Calculated properties

Compound & System & Functional & Remark & Result \\
\hline
F_i defect in amorphous In-Ga-Zn oxide, cation ratio In:Ga:Zn = 2:1:1 & site in which it sits as a fluoride ion with charge -1, bond lengths to In, Zn, Ga of 2.14, 2.26, 2.30 Å from F, Fermi level at E$_{CBM}$, μ_F = ½E_tot(F$_2$) & HISS & a learned potential made the glass; not checked against measurements; one site in one model; includes a lasting rearrangement of the glass & formation energy (charge -1) -3.50 eV \\
reactant complex of the gas-phase protolysis Pt(CH3)2Cp(OH) + H2O → Pt(CH3)Cp(OH)2 + CH4 & total electron spin 0 & PW6B95-D3(BJ)//ωB97X-D3(BJ) & not checked against measurements & enthalpy at 298 K relative to the separated reactants -42.8 kJ/mol \\